Simulation summary

We ran r²SCAN on ordered Sr1.5Ca1.5Pd2 (Amm2, No. 38) and found that its imaginary part of the dielectric constant due to interband transitions at 3 eV is 6.6 and its imaginary part of the dielectric constant due to interband transitions at 5 eV is 3.3.